Simulation summary

Ir(C₂H₄)₂ adsorbate on Ir(211) | rev-vdW-DF2 | shortest bond between an Ir atom of the adsorbate and an Ir atom of the surface 2.62 angstrom | shortest adsorbate-to-substrate C–Ir bond distance 2.10 angstrom | shortest adsorbate-to-substrate H–Ir bond distance 1.91 angstrom | C-H bond length of the adsorbed species 1.19 angstrom | length of the longest Ir-C bond within the adsorbed species 2.18 angstrom | d_max(C-C) within the adsorbate 1.50 angstrom